Relaxed structures from a DFT study of Ge on Te's site in Bi3SbTe6 (R-3m)

They can include metastable forms and reference structures, such as a clean host or a free molecule. Learned potentials proposed many of the starting structures, and made any amorphous part.

A periodic cell (Bi18GeSb6Te35), relaxed in r2SCAN+rVV10:
60
Lattice="-4.3691 -2.5225 -10.4233 8.7383 5.045 -10.4233 0 -15.1351 0" pbc="T T T"
Te 4.37 -5.095 -20.785
Te 4.371 2.517 -20.803
Sb 4.379 -7.342 -18.943
Bi 4.327 -0.056 -18.879
Te 2.243 -6.287 -17.168
Te 4.356 -2.533 -17.056
Te 2.101 1.189 -17.103
Te 4.369 -10.704 -16.532
Ge 4.369 -12.453 -14.329
Te 2.238 -8.739 -14.25
Te 2.104 -1.224 -14.282
Te 6.628 -1.249 -14.287
Te 0.003 -12.65 -14.224
Te 6.533 -8.767 -14.216
Te 4.352 -5.098 -14.212
Te -0.01 -5.019 -14.234
Bi 4.37 0.116 -12.868
Bi 2.318 -11.33 -12.699
Bi 6.436 -11.349 -12.663
Bi -2.144 -11.378 -12.465
Bi 0.018 -7.552 -12.496
Sb 4.393 -7.54 -12.468
Bi 2.186 -3.765 -12.467
Bi 6.537 -3.828 -12.503
Bi -2.171 -3.738 -12.467
Sb 0.03 -15.066 -12.45
Te -2.161 -13.887 -10.454
Te 2.216 -13.843 -10.488
Te -2.204 -6.329 -10.454
Te 2.197 -6.286 -10.492
Te 6.538 -6.295 -10.493
Te 4.369 -2.425 -10.527
Te 6.546 1.275 -10.46
Te -0.009 -10.069 -10.426
Te 4.43 -10.043 -10.423
Te -0.035 -2.506 -10.423
Bi 0.023 -12.655 -8.464
Sb 4.35 -12.609 -8.467
Bi 4.372 -4.994 -8.475
Bi 2.147 -1.213 -8.464
Bi -2.108 -8.795 -8.406
Bi 2.224 -8.845 -8.425
Sb 0.021 -5.058 -8.425
Bi 6.518 -1.166 -8.401
Bi 6.56 -8.889 -8.297
Bi -2.269 -1.386 -8.254
Te -2.247 -11.382 -6.733
Te 2.245 -11.379 -6.724
Te 0.056 -7.508 -6.685
Te 4.354 -7.524 -6.657
Te -2.087 -3.913 -6.679
Te 2.151 -3.787 -6.738
Te 4.329 0.103 -6.707
Te 0.014 -0.001 -6.64
Te 2.259 -13.821 -3.751
Te 0.015 -10.12 -3.809
Te 2.121 -6.267 -3.782
Te 0.008 -2.559 -3.821
Sb 0.009 -4.953 -2.15
Bi 0.015 -12.608 -2.025

A periodic cell (Bi18GeSb6Te35, atomic moments summing to 1.2 μB), relaxed in r2SCAN+rVV10 with forces of up to 0.13 eV/Å left:
60
Lattice="-4.3691 -2.5225 -10.4233 8.7383 5.045 -10.4233 0 -15.1351 0" pbc="T T T"
Te 4.361 -5.084 -20.791
Sb 4.34 -7.581 -18.739
Bi 4.34 -0.038 -18.706
Te 2.229 -6.328 -17.053
Te 4.372 -10.086 -16.985
Te 4.385 -2.554 -16.989
Te 2.315 1.326 -16.816
Ge 4.238 -12.687 -14.603
Te -0.002 -12.672 -14.168
Te 2.21 -8.786 -14.184
Te -0.006 -5.034 -14.182
Te 6.609 -1.267 -14.187
Te 2.144 -1.242 -14.168
Te 6.479 -8.834 -14.144
Te 4.358 -5.142 -14.123
Bi 2.353 -11.406 -12.731
Bi 4.413 0.169 -12.736
Bi 6.427 3.704 -12.567
Bi -2.177 -11.351 -12.406
Bi -0.02 -7.563 -12.424
Sb 4.359 -7.6 -12.395
Bi -2.178 -3.802 -12.397
Bi 2.2 -3.788 -12.405
Bi 6.557 -3.814 -12.423
Sb 0.025 0.007 -12.419
Te -2.186 -13.904 -10.398
Te 0.028 -10.111 -10.403
Te 4.361 -10.116 -10.375
Te -2.227 -6.33 -10.388
Te 2.155 -6.307 -10.372
Te 6.521 -6.343 -10.39
Te -0.018 -2.521 -10.397
Te 4.375 -2.497 -10.4
Te 6.533 1.255 -10.377
Te 8.645 4.983 -10.429
Te 2.267 1.297 -10.322
Bi 0 -12.656 -8.385
Bi -2.146 -8.883 -8.386
Bi 4.348 -4.996 -8.388
Bi -2.254 -1.308 -8.354
Bi 2.157 -1.254 -8.381
Sb 4.322 2.485 -8.376
Bi 2.217 -8.851 -8.344
Bi 6.516 -8.847 -8.275
Sb -0.023 -5.074 -8.317
Bi 6.561 -1.233 -8.343
Te -2.245 -11.417 -6.64
Te 2.229 -11.413 -6.642
Te 0.008 -7.529 -6.629
Te 4.352 -7.548 -6.567
Te -2.171 -3.797 -6.57
Te 2.105 -3.818 -6.641
Te -0.039 -0.032 -6.621
Te 4.349 0.059 -6.64
Te 0.011 -10.119 -3.758
Te 2.096 -6.282 -3.7
Te -0.036 -2.595 -3.717
Te 2.261 1.296 -3.662
Bi -0.008 -12.613 -1.974
Sb -0.027 -5.047 -1.974

A periodic cell (Bi18GeSb6Te35, charge +2), relaxed in r2SCAN+rVV10:
60
Lattice="-4.3691 -2.5225 -10.4233 8.7383 5.045 -10.4233 0 -15.1351 0" pbc="T T T"
Te 4.349 -5.081 -20.752
Sb 4.348 -7.418 -18.93
Bi 4.386 -0.078 -18.702
Te 2.198 -13.823 -16.973
Te 4.315 -10.146 -16.981
Te 2.258 -6.341 -17.042
Te 4.403 -2.557 -16.973
Ge 4.207 -12.533 -15.546
Te 2.251 -8.848 -14.151
Te 0.008 -5.085 -14.201
Te 0.023 -12.689 -14.143
Te 6.477 -8.849 -14.101
Te 4.339 -5.115 -14.144
Te 2.147 -1.214 -14.089
Te 6.573 -1.216 -14.119
Bi 2.472 -11.495 -12.797
Bi -2.121 -3.813 -12.455
Bi 6.582 -3.817 -12.493
Bi -2.129 -11.367 -12.408
Bi 0.018 -7.607 -12.384
Sb 4.38 -7.584 -12.449
Bi 2.147 -3.83 -12.416
Sb -0.018 -0.031 -12.443
Bi 4.352 -0.127 -12.252
Bi 6.63 -11.28 -12.2
Te -2.212 -13.894 -10.356
Te 0.059 -10.141 -10.385
Te 4.318 -10.098 -10.388
Te -2.187 -6.316 -10.372
Te 6.509 -6.3 -10.406
Te -0.032 -2.525 -10.381
Te 4.36 -2.488 -10.419
Te 8.718 5.013 -10.413
Te 2.166 -13.853 -10.335
Te 2.146 -6.293 -10.339
Te 6.559 1.255 -10.313
Sb 4.192 -12.707 -8.502
Bi -2.108 -8.848 -8.412
Bi 6.469 -8.837 -8.408
Sb 0.012 -5.087 -8.409
Bi -0.072 -12.601 -8.289
Bi 2.144 -8.865 -8.293
Bi 2.147 -1.28 -8.31
Bi 4.353 -5.111 -8.229
Bi -2.156 -1.253 -8.245
Bi 6.56 -1.236 -8.24
Te -2.303 -11.38 -6.643
Te 2.218 -11.412 -6.617
Te 0.003 -7.485 -6.635
Te 2.101 -3.835 -6.611
Te 4.324 0.09 -6.626
Te -0.013 -15.139 -6.516
Te 4.362 -7.598 -6.542
Te -2.213 -3.784 -6.522
Te 0.03 -10.097 -3.786
Te 2.128 -6.294 -3.705
Te -0.049 -2.575 -3.699
Te 2.243 1.29 -3.716
Sb 0.001 -5.004 -2.073
Bi -0.001 -12.565 -1.995

A periodic cell (Bi18GeSb6Te35, charge +2), relaxed in r2SCAN+rVV10:
60
Lattice="-4.3691 -2.5225 -10.4233 8.7383 5.045 -10.4233 0 -15.1351 0" pbc="T T T"
Te 4.37 -5.081 -20.786
Sb 4.354 -7.443 -18.942
Bi 4.376 -0.067 -18.818
Te 2.274 -6.337 -17.085
Te 2.227 -13.847 -17.037
Te 4.354 -10.139 -17.012
Te 4.404 -2.533 -17.027
Ge 4.348 2.499 -15.675
Te 2.264 -8.872 -14.156
Te 4.356 -5.105 -14.173
Te 0.02 -5.047 -14.232
Te 6.558 -1.176 -14.16
Te 0.051 -12.677 -14.142
Te 6.482 -8.856 -14.148
Te 2.153 -1.183 -14.143
Sb -0.026 -15.148 -12.491
Bi -2.162 -11.357 -12.461
Bi 2.315 -11.443 -12.474
Bi 0.02 -7.578 -12.479
Sb 4.404 -7.598 -12.521
Bi -2.138 -3.807 -12.464
Bi 2.195 -3.76 -12.462
Bi 6.554 -3.763 -12.477
Bi 4.358 0.174 -12.495
Bi 6.568 3.787 -12.274
Te 0.104 -10.152 -10.466
Te 4.371 -2.405 -10.465
Te 8.694 5.019 -10.464
Te -2.197 -13.888 -10.401
Te 4.357 -10.078 -10.377
Te -2.176 -6.339 -10.427
Te 2.155 -6.293 -10.364
Te 6.533 -6.287 -10.426
Te -0.017 -2.529 -10.403
Te 6.557 1.239 -10.379
Te 2.163 1.245 -10.345
Sb 0.104 -5.122 -8.524
Sb 4.202 2.424 -8.506
Bi -2.143 -8.824 -8.365
Bi 6.501 -8.787 -8.39
Bi 4.395 -5.011 -8.374
Bi -2.16 -1.249 -8.361
Bi -0.053 -12.609 -8.324
Bi 2.189 -8.846 -8.304
Bi 2.163 -1.316 -8.325
Bi 6.538 -1.253 -8.304
Te -2.283 -11.377 -6.658
Te 0.022 -7.475 -6.661
Te 2.114 -3.861 -6.66
Te 2.244 -11.418 -6.644
Te 4.381 -7.533 -6.602
Te -2.227 -3.778 -6.595
Te -0.022 -0.018 -6.578
Te 4.337 0.08 -6.641
Te 0.007 -10.076 -3.807
Te 2.126 -6.293 -3.75
Te 2.23 1.283 -3.755
Te -0.055 -2.57 -3.729
Sb -0.009 -5.001 -2.101
Bi 0.006 -12.565 -2.043

A periodic cell (Bi18GeSb6Te35, charge +4), relaxed in r2SCAN+rVV10:
60
Lattice="-4.3691 -2.5225 -10.4233 8.7383 5.045 -10.4233 0 -15.1351 0" pbc="T T T"
Bi 4.506 -0.052 -18.868
Sb 4.368 -7.535 -18.792
Te 2.202 -13.86 -17.262
Te 4.409 -10.007 -17.1
Te 2.275 -6.332 -17.063
Te 4.37 -2.491 -16.988
Ge 2.601 -13.611 -14.626
Te 0.062 -5.022 -14.29
Te 2.273 -8.814 -14.155
Te 6.534 -8.809 -14.177
Te 4.38 -5.117 -14.191
Te 6.606 -1.185 -14.152
Te 2.158 -1.15 -14.151
Te 0.061 -12.682 -14.15
Bi 0.026 -7.535 -12.568
Bi 6.593 -3.775 -12.569
Sb 4.432 -7.562 -12.476
Bi -2.112 -3.825 -12.524
Bi 2.196 -3.944 -12.354
Sb -0.109 -15.196 -12.332
Bi -2.323 -11.253 -12.346
Bi 6.716 -11.252 -12.285
Bi 2.061 -11.214 -12.263
Bi 4.429 -0.173 -12.25
Te 0.024 -10.059 -10.456
Te 0.008 -2.513 -10.452
Te 4.405 -2.517 -10.452
Te -2.178 -13.866 -10.446
Te 4.375 -10.055 -10.403
Te -2.121 -6.314 -10.426
Te 2.227 -6.301 -10.446
Te 6.572 -6.244 -10.433
Te 6.587 1.258 -10.395
Te 2.207 1.275 -10.349
Sb 4.253 -12.678 -8.518
Bi 6.572 -8.684 -8.45
Sb 0.028 -5.057 -8.373
Bi -0.034 -12.615 -8.33
Bi 2.214 -8.87 -8.278
Bi -2.249 -8.787 -8.28
Bi 4.373 -5.119 -8.272
Bi 2.164 -1.286 -8.328
Bi -2.087 -1.205 -8.287
Bi 6.529 -1.211 -8.275
Te 2.258 -11.413 -6.657
Te -2.087 -3.79 -6.673
Te 4.348 0.102 -6.653
Te -2.231 -11.361 -6.626
Te 4.396 -7.583 -6.563
Te 0.022 -7.471 -6.649
Te 2.152 -3.813 -6.624
Te 0.034 -15.112 -6.548
Te 0.048 -10.04 -3.864
Te 2.12 -6.255 -3.765
Te 0 -2.546 -3.756
Te 2.265 1.308 -3.725
Bi -0.001 -12.523 -2.097
Sb 0.034 -4.988 -2.053
Te 0.001 0.002 -0.071
Te 0.015 -7.529 -0.018

A periodic cell (Bi18GeSb6Te35, charge +1, atomic moments summing to 0.6 μB), relaxed in r2SCAN+rVV10:
60
Lattice="-4.3691 -2.5225 -10.4233 8.7383 5.045 -10.4233 0 -15.1351 0" pbc="T T T"
Te 4.348 -5.1 -20.772
Te 4.362 2.506 -20.826
Sb 4.346 -7.57 -18.767
Bi 4.366 -0.071 -18.687
Te 2.228 -6.342 -17.063
Te 4.37 -10.101 -16.964
Te 4.388 -2.574 -16.986
Te 2.293 1.319 -16.805
Ge 4.037 -12.792 -14.924
Te -0.058 -12.669 -14.177
Te 2.216 -8.777 -14.184
Te 0.022 -5.054 -14.194
Te 2.115 -1.283 -14.177
Te 6.617 -1.268 -14.181
Te 6.484 -8.83 -14.095
Te 4.354 -5.142 -14.123
Bi 2.331 -11.423 -12.842
Bi 4.388 0.161 -12.833
Sb -0.015 -0.012 -12.462
Bi -2.187 -11.341 -12.374
Bi -0.016 -7.574 -12.411
Sb 4.371 -7.589 -12.403
Bi -2.118 -3.828 -12.437
Bi 2.204 -3.803 -12.381
Bi 6.544 -3.809 -12.412
Bi 6.702 3.858 -12.183
Te -2.194 -13.912 -10.385
Te 0.046 -10.127 -10.409
Te 4.35 -10.121 -10.37
Te -2.224 -6.324 -10.382
Te 2.143 -6.309 -10.361
Te 6.529 -6.344 -10.384
Te -0.026 -2.521 -10.388
Te 4.365 -2.466 -10.415
Te 6.521 1.247 -10.367
Te 2.235 1.285 -10.33
Sb 4.197 2.418 -8.508
Bi -0.029 -12.625 -8.371
Bi -2.14 -8.894 -8.402
Sb -0.009 -5.078 -8.352
Bi 4.341 -4.985 -8.405
Bi 2.171 -1.29 -8.371
Bi 2.195 -8.84 -8.318
Bi 6.498 -8.813 -8.268
Bi 6.557 -1.257 -8.312
Bi -2.136 -1.244 -8.203
Te 2.212 -11.418 -6.659
Te 4.333 0.051 -6.654
Te -2.262 -11.417 -6.636
Te 0.002 -7.526 -6.641
Te 4.343 -7.535 -6.574
Te -2.163 -3.802 -6.556
Te 2.094 -3.834 -6.642
Te 0.021 0.001 -6.533
Te 0.009 -10.08 -3.77
Te 2.101 -6.284 -3.693
Te -0.027 -2.598 -3.671
Te 2.267 1.298 -3.713
Bi -0.001 -12.549 -2.013
Sb -0.01 -5.044 -1.978

A periodic cell (Bi18GeSb6Te35, charge +2), relaxed in r2SCAN+rVV10:
60
Lattice="-4.3691 -2.5225 -10.4233 8.7383 5.045 -10.4233 0 -15.1351 0" pbc="T T T"
Te 4.377 -5.088 -20.797
Sb 4.355 -7.523 -18.885
Bi 4.342 -0.067 -18.864
Te 2.272 -6.347 -17.097
Te 4.366 -10.124 -16.99
Te 4.362 -2.521 -17.01
Te 2.241 1.256 -17.021
Ge 4.366 2.373 -15.612
Te 2.253 -8.844 -14.155
Te 6.494 -8.847 -14.158
Te 4.362 -5.103 -14.166
Te 0.025 -5.018 -14.246
Te 2.147 -1.193 -14.17
Te 6.576 -1.182 -14.181
Te 0.038 -12.671 -14.128
Bi 4.398 0.332 -12.782
Sb -0.022 -15.146 -12.477
Bi -2.218 -11.361 -12.461
Sb 4.419 -7.592 -12.525
Bi 0.005 -7.537 -12.528
Bi -2.129 -3.811 -12.459
Bi 2.212 -3.729 -12.448
Bi 6.537 -3.746 -12.435
Bi 2.104 -11.326 -12.311
Bi 6.657 3.807 -12.248
Te 0.054 -10.125 -10.465
Te 8.714 -10.096 -10.456
Te -2.19 -13.899 -10.412
Te 4.378 -10.083 -10.358
Te -2.183 -6.351 -10.442
Te 2.157 -6.306 -10.367
Te 6.555 -6.301 -10.417
Te -0.016 -2.535 -10.4
Te 4.367 -2.45 -10.42
Te 2.203 1.229 -10.369
Te 6.538 1.222 -10.423
Sb 0.135 -5.144 -8.539
Sb 4.212 2.411 -8.527
Bi 4.403 -4.975 -8.443
Bi -2.15 -16.375 -8.298
Bi -0.023 -12.637 -8.346
Bi -2.226 -8.807 -8.285
Bi 2.225 -8.839 -8.285
Bi 6.506 -8.778 -8.34
Bi 2.172 -1.333 -8.33
Bi 6.518 -1.278 -8.333
Te -2.257 -11.396 -6.656
Te 2.256 -11.435 -6.661
Te 0.022 -7.489 -6.662
Te 2.111 -3.875 -6.678
Te 4.345 0.058 -6.653
Te 4.378 -7.528 -6.597
Te -2.247 -3.8 -6.599
Te 0.002 -0.013 -6.559
Te -0.016 -10.062 -3.816
Te 2.122 -6.298 -3.759
Te 2.249 1.288 -3.754
Te -0.043 -2.578 -3.719
Bi 0.019 -12.547 -2.068
Sb 0.002 -5.023 -2.065

A periodic cell (Bi36GeSb12Te71), relaxed in r2SCAN+rVV10:
120
Lattice="-4.3691 -12.6126 10.4233 -13.1074 2.5225 10.4233 -13.1074 -2.5225 -10.4233" pbc="T T T"
Te -13.113 -2.52 -10.379
Te -10.865 -3.785 -6.574
Te -15.129 -3.691 -6.35
Ge -13.308 -2.641 -4.492
Te -15.383 -6.306 -3.792
Te -17.537 -2.608 -3.798
Te -8.734 -2.557 -3.728
Bi -13.207 -4.807 -2.461
Bi -15.145 -1.443 -2.477
Sb -8.819 -5.069 -2.103
Bi -6.471 -1.244 -2.086
Bi -15.289 -8.834 -1.993
Sb -17.511 -5.058 -1.975
Bi -19.665 -1.254 -2.002
Bi -10.796 -1.182 -1.874
Te -8.766 -0.017 -0.056
Te -15.303 -11.354 0.033
Te -21.855 -7.574 0.021
Te -17.485 -7.576 0.004
Te -8.732 -7.558 0.017
Te -13.087 -7.536 0.004
Te -24.053 -3.777 0.035
Te -19.671 -3.787 0.002
Te -15.284 -3.779 -0.032
Te -10.941 -3.803 -0.005
Te -21.856 -0.005 0.031
Te -17.447 -0.002 -0.002
Te -13.14 -0.016 -0.016
Te -6.501 -3.752 0.102
Sb -4.537 -2.608 1.934
Bi -21.829 -10.074 2.048
Bi -13.101 -10.035 1.999
Bi -15.28 -6.257 1.983
Bi -10.931 -6.312 2.048
Bi -17.432 -2.53 1.988
Sb -13.134 -2.528 1.977
Bi -19.591 -13.865 2.147
Bi -15.216 -13.83 2.118
Sb -17.448 -10.069 2.064
Bi -6.592 -6.355 2.092
Bi -24.039 -6.287 2.066
Bi -19.631 -6.28 2.077
Bi -8.852 -2.579 2.066
Sb -21.815 -2.503 2.081
Bi -26.17 -2.489 2.168
Te -15.366 -8.851 3.738
Te -13.132 -4.98 3.74
Te -4.404 -4.993 3.746
Te -19.701 -1.302 3.744
Te -15.243 -1.301 3.74
Te -6.55 -1.332 3.736
Te -17.464 -12.564 3.836
Te -13.072 -12.593 3.804
Te -24.102 -8.875 3.755
Te -10.881 -8.866 3.759
Te -6.622 -8.896 3.784
Te -19.623 -8.848 3.768
Te -8.768 -5.059 3.847
Te -21.835 -4.996 3.775
Te -17.46 -5.036 3.799
Te -11.045 -1.303 3.755
Te -21.841 -12.599 3.873
Te -26.216 -5.054 3.857
Te -19.603 -11.304 6.616
Te -21.848 -7.568 6.624
Te -4.344 -7.557 6.644
Te -13.103 -7.534 6.599
Te -23.949 -3.752 6.615
Te -17.423 0.001 6.612
Te -8.735 0.013 6.637
Te -24.093 -11.317 6.687
Te -15.338 -11.334 6.697
Te -10.852 -11.305 6.667
Te -6.594 -11.316 6.698
Te -26.206 -7.629 6.698
Te -17.471 -7.626 6.682
Te -8.734 -7.631 6.695
Te -6.509 -3.756 6.708
Te -19.694 -3.738 6.685
Te -15.228 -3.747 6.692
Te -10.984 -3.749 6.698
Te -13.102 -0.058 6.709
Sb -26.22 -10.102 8.425
Bi -21.839 -10.111 8.385
Sb -17.49 -10.116 8.396
Sb -8.73 -10.095 8.43
Bi -4.372 -10.085 8.407
Bi -13.101 -10.026 8.351
Bi -24.044 -6.321 8.405
Bi -19.688 -6.32 8.38
Bi -15.298 -6.319 8.395
Bi -10.932 -6.311 8.408
Bi -6.55 -6.336 8.402
Bi -17.437 -2.515 8.394
Sb -13.112 -2.522 8.445
Bi -8.764 -2.5 8.396
Bi -10.917 1.249 8.408
Bi -15.28 1.267 8.439
Te -8.754 -12.607 10.437
Te -10.937 -8.855 10.433
Te -6.579 -8.863 10.444
Te -24.02 -8.821 10.423
Te -19.665 -8.824 10.433
Te -15.302 -8.838 10.421
Te -17.477 -5.041 10.444
Te -13.109 -5.046 10.445
Te -15.276 -1.25 10.459
Bi -23.979 -11.376 12.423
Bi -15.37 -11.363 12.446
Sb -21.85 -7.573 12.446
Bi -19.658 -11.342 12.462
Bi -17.468 -7.581 12.478
Sb -13.106 -7.577 12.455
Bi -15.281 -3.77 12.477
Bi -10.848 -11.314 12.574
Te -17.485 -10.098 14.247
Te -21.849 -10.037 14.175
Te -13.14 -10.045 14.17
Te -15.241 -6.346 14.184
Te -15.227 -8.793 17.119

A periodic cell (Bi36GeSb12Te71, charge -1, atomic moments summing to 0.6 μB), relaxed in r2SCAN+rVV10:
120
Lattice="-4.3691 -12.6126 10.4233 -13.1074 2.5225 10.4233 -13.1074 -2.5225 -10.4233" pbc="T T T"
Te -13.107 -2.521 -10.412
Te -15.319 -3.798 -6.619
Te -10.902 -3.788 -6.622
Ge -13.093 -2.51 -3.928
Te -15.355 -6.264 -3.778
Te -17.472 -2.599 -3.781
Te -8.722 -2.582 -3.782
Bi -13.12 -4.862 -2.301
Bi -15.146 -1.364 -2.301
Bi -11.062 -1.342 -2.309
Bi -15.285 -8.823 -2.023
Sb -17.473 -5.043 -1.995
Sb -8.761 -5.031 -2.001
Bi -19.654 -1.26 -2.028
Bi -6.558 -1.259 -2.033
Te -19.662 -11.357 0.014
Te -15.29 -11.348 0
Te -21.847 -7.566 0.01
Te -17.479 -7.58 0.018
Te -8.731 -7.551 0
Te -13.096 -7.55 0.012
Te -24.035 -3.78 0.012
Te -19.674 -3.779 0.016
Te -15.286 -3.778 0.007
Te -10.926 -3.771 0.011
Te -6.534 -3.771 0.022
Te -17.459 0.001 0.005
Te -13.102 -0.009 0.004
Te -8.753 -0.006 0.014
Te -4.369 -0.003 0.009
Bi -13.095 -10.046 2.021
Bi -24.031 -6.294 2.049
Bi -15.275 -6.265 2.018
Bi -10.917 -6.269 2.013
Bi -17.436 -2.523 2.016
Sb -13.099 -2.512 2.008
Bi -8.773 -2.539 2.018
Bi -19.669 -13.859 2.082
Bi -15.251 -13.843 2.08
Bi -21.839 -10.114 2.062
Sb -17.456 -10.085 2.058
Bi -19.635 -6.291 2.057
Bi -6.57 -6.298 2.06
Bi -26.206 -2.509 2.07
Sb -21.829 -2.501 2.056
Sb -4.373 -2.509 2.063
Te -15.351 -8.858 3.747
Te -19.715 -1.295 3.749
Te -21.859 -12.619 3.821
Te -17.478 -12.593 3.804
Te -13.091 -12.601 3.804
Te -24.096 -8.867 3.756
Te -19.602 -8.861 3.762
Te -10.865 -8.857 3.752
Te -6.621 -8.868 3.765
Te -26.217 -5.046 3.824
Te -21.841 -4.98 3.76
Te -17.467 -5.037 3.806
Te -13.107 -4.978 3.75
Te -8.749 -5.046 3.818
Te -4.378 -4.987 3.765
Te -15.235 -1.293 3.753
Te -10.995 -1.299 3.752
Te -6.512 -1.301 3.754
Te -19.586 -11.309 6.646
Te -15.343 -11.305 6.639
Te -21.842 -7.566 6.627
Te -13.103 -7.573 6.615
Te -4.351 -7.556 6.629
Te -17.477 0.008 6.622
Te -8.724 0.011 6.626
Te -24.077 -11.316 6.679
Te -10.858 -11.313 6.679
Te -6.605 -11.317 6.681
Te -26.206 -7.617 6.684
Te -17.473 -7.637 6.685
Te -8.731 -7.629 6.681
Te -23.95 -3.732 6.652
Te -19.717 -3.737 6.692
Te -15.229 -3.745 6.679
Te -10.978 -3.748 6.68
Te -6.485 -3.746 6.696
Te -13.104 -0.056 6.683
Sb -26.218 -10.093 8.414
Bi -21.841 -10.101 8.391
Sb -17.486 -10.119 8.417
Bi -13.117 -10.1 8.385
Sb -8.741 -10.097 8.413
Bi -4.372 -10.082 8.393
Bi -24.032 -6.297 8.396
Bi -19.677 -6.315 8.388
Bi -15.292 -6.319 8.382
Bi -10.939 -6.318 8.387
Bi -6.548 -6.32 8.394
Bi -17.477 -2.511 8.391
Sb -13.116 -2.524 8.416
Bi -8.748 -2.513 8.39
Bi -15.304 1.255 8.399
Bi -10.917 1.255 8.395
Te -26.211 -12.611 10.422
Te -24.017 -8.819 10.413
Te -19.652 -8.829 10.418
Te -15.296 -8.829 10.424
Te -10.926 -8.829 10.427
Te -17.474 -5.045 10.431
Te -13.107 -5.041 10.429
Te -15.288 -1.257 10.436
Bi -23.989 -11.356 12.444
Bi -19.628 -11.363 12.431
Bi -15.325 -11.366 12.437
Bi -10.964 -11.373 12.437
Sb -21.849 -7.565 12.464
Bi -17.479 -7.584 12.48
Sb -13.106 -7.578 12.456
Bi -15.279 -3.773 12.468
Te -17.486 -10.099 14.237
Te -21.84 -10.026 14.169
Te -13.124 -10.036 14.171
Te -15.247 -6.344 14.18
Te -15.227 -8.788 17.106

A periodic cell (Bi36GeSb12Te71, charge +1, atomic moments summing to 0.6 μB), relaxed in r2SCAN+rVV10:
120
Lattice="-4.3691 -12.6126 10.4233 -13.1074 2.5225 10.4233 -13.1074 -2.5225 -10.4233" pbc="T T T"
Te -13.113 -2.515 -10.371
Te -11.005 -3.739 -6.486
Te -15.195 -3.723 -6.424
Ge -13.18 -2.727 -4.81
Te -15.385 -6.29 -3.784
Te -17.487 -2.583 -3.734
Te -8.748 -2.564 -3.717
Bi -13.174 -4.78 -2.522
Bi -15.241 -1.326 -2.166
Sb -8.836 -5.068 -2.088
Bi -6.494 -1.255 -2.076
Bi -15.284 -8.85 -1.974
Sb -17.474 -5.062 -2.004
Bi -19.694 -1.241 -2.015
Bi -10.818 -1.192 -1.852
Te -17.391 -0.042 -0.071
Te -15.295 -11.357 0.021
Te -21.85 -7.568 0.039
Te -17.477 -7.569 0.016
Te -8.742 -7.564 0.027
Te -13.097 -7.514 -0.004
Te -15.274 -3.796 -0.025
Te -10.953 -3.81 0.004
Te -21.848 -0.005 0.028
Te -13.121 -0.001 0.019
Te -8.774 -0.022 -0.048
Te -4.393 0 0.03
Te -24.049 -3.774 0.056
Te -19.702 -3.757 0.071
Te -6.524 -3.764 0.108
Sb -4.547 -2.625 1.934
Sb -17.45 -10.07 2.043
Bi -13.097 -10.008 1.966
Bi -15.284 -6.281 2.03
Sb -21.735 -2.564 2.019
Bi -17.397 -2.549 2.013
Sb -13.119 -2.529 2.003
Bi -19.615 -13.864 2.113
Bi -15.254 -13.84 2.134
Bi -21.834 -10.08 2.054
Bi -6.598 -6.361 2.106
Bi -24.036 -6.297 2.078
Bi -19.618 -6.311 2.089
Bi -10.929 -6.311 2.065
Bi -8.846 -2.586 2.068
Bi -26.201 -2.519 2.114
Te -15.356 -8.867 3.741
Te -19.691 -1.321 3.734
Te -6.553 -1.332 3.744
Te -17.478 -12.563 3.831
Te -13.068 -12.595 3.793
Te -24.099 -8.878 3.771
Te -19.605 -8.874 3.775
Te -10.885 -8.874 3.758
Te -6.629 -8.904 3.8
Te -21.825 -4.993 3.769
Te -17.462 -5.044 3.823
Te -13.129 -4.986 3.762
Te -4.418 -4.998 3.76
Te -15.234 -1.303 3.762
Te -11.038 -1.308 3.776
Te -21.84 -12.6 3.877
Te -26.224 -5.055 3.86
Te -8.775 -5.06 3.858
Te -21.857 -7.546 6.629
Te -13.102 -7.538 6.618
Te -23.971 -3.77 6.611
Te -17.436 -0.003 6.624
Te -8.75 0.008 6.64
Te -24.092 -11.31 6.685
Te -19.596 -11.324 6.666
Te -15.336 -11.34 6.712
Te -10.851 -11.314 6.678
Te -6.602 -11.318 6.71
Te -26.211 -7.627 6.703
Te -17.467 -7.624 6.698
Te -8.733 -7.63 6.709
Te -4.35 -7.549 6.653
Te -19.711 -3.742 6.7
Te -15.228 -3.746 6.714
Te -10.984 -3.748 6.717
Te -6.509 -3.745 6.716
Te -13.107 -0.064 6.723
Sb -26.225 -10.104 8.424
Bi -21.847 -10.078 8.378
Sb -17.485 -10.104 8.407
Sb -8.737 -10.099 8.443
Bi -4.375 -10.079 8.401
Bi -13.103 -10.039 8.363
Bi -24.052 -6.325 8.423
Bi -19.691 -6.32 8.406
Bi -15.295 -6.327 8.416
Bi -10.931 -6.322 8.425
Bi -6.552 -6.329 8.416
Bi -17.464 -2.522 8.391
Bi -8.769 -2.51 8.399
Bi -15.29 1.262 8.441
Bi -10.924 1.252 8.411
Sb -13.118 -2.526 8.457
Te -10.939 -8.853 10.449
Te -24.017 -8.839 10.422
Te -19.667 -8.832 10.442
Te -15.3 -8.844 10.439
Te -6.571 -8.848 10.447
Te -17.485 -5.045 10.46
Te -13.108 -5.049 10.47
Te -15.293 -1.257 10.478
Bi -24.019 -11.363 12.465
Bi -19.649 -11.341 12.486
Bi -15.34 -11.345 12.497
Sb -21.844 -7.572 12.454
Bi -17.471 -7.577 12.489
Sb -13.105 -7.571 12.468
Bi -15.288 -3.785 12.501
Bi -10.85 -11.319 12.59
Te -21.855 -10.037 14.184
Te -13.133 -10.043 14.203
Te -15.244 -6.354 14.205
Te -17.491 -10.1 14.262
Te -15.232 -8.795 17.121
